Ni5AuSn2 (Amm2) (-4.5% uniaxial strain along [010], other dimensions held) was studied in GGA-PBEsol, where its density of states within about 0.2 eV of the Fermi level equals 0.513 states/eV per atom, its energy relative to the unstrained cell equals 25.94 meV/atom and its uniaxial stress, positive in tension equals -14.78 GPa. TiPbCSe (No. 156) was studied in r²SCAN+rVV10, where its density of states within about 0.2 eV of the Fermi level equals 0.413 states/eV per atom and its mean Fermi velocity equals 6.216 10⁵ m/s. Within PBE+D3(BJ), AuSbPBr (No. 156) (at 1 GPa) is found to have a density of states within about 0.2 eV of the Fermi level of 0.378 states/eV per atom. InCuAgNi3 (No. 187) (at 10 GPa) was studied in PW91, where its density of states within about 0.2 eV of the Fermi level equals 0.591 states/eV per atom. epsilon-TaN (No. 189) was studied in GGA-PBE, where its density of states within about 0.2 eV of the Fermi level equals 0.099 states/eV per atom. Mn3Sb (No. 221) was studied in GGA-PBE (remark: doubtful), where its density of states within about 0.2 eV of the Fermi level equals 0.377 states/eV per atom, its mean Fermi velocity equals 2.375 10⁵ m/s and its spin polarisation near the Fermi level equals -15.60 %. TiMoN2 (P4/mmm) was studied in GGA-PBEsol, where its density of states within about 0.2 eV of the Fermi level equals 0.582 states/eV per atom and its mean Fermi velocity equals 5.577 10⁵ m/s. Within GGA-PBE, NbZrPb2O6 (No. 225) is found to have a density of states within about 0.2 eV of the Fermi level of 0.391 states/eV per atom.